Computed values

MgTiCuZn in F-43m, #216
functional: PBEsol
single-crystal elastic constant C44: 89.00 GPa
direction-averaged ω$_{p}$: 4.426 eV
directionally averaged resistivity–mean free path product: 11.60 10⁻¹⁶ Ω m²
polycrystalline Poisson's ratio ν (Hill average): 0.269
v$_{L}$ (polycrystal): 5.627 km s⁻¹
aggregate shear-wave velocity V$_{S}$: 3.164 km s⁻¹

Mg2Hg4Se3S3 in P1
functional: r²SCAN
m$_{h}$* (harmonic average over directions): 0.301 m_0
highest Gamma-point phonon wavenumber of the calculated cell: 351.3 cm^-1
excess enthalpy over a mechanical mixture of Cmc21 MgHg$_{2}$S$_{3}$ and Cmc21 MgHg$_{2}$Se$_{3}$: -6.229 meV atom⁻¹